Computed values

PET-MAD-S 1.6 (machine-learned potential) predicts that NbV4Rh (F-43m) (+3% uniaxial strain along [001]) has a cell volume per atom of 14.2 Å3/atom.
HSE12s gives In3Ag2Co2Sb3 (P3m1) (at 2 GPa) a cell volume per atom of 20.8 Å3/atom.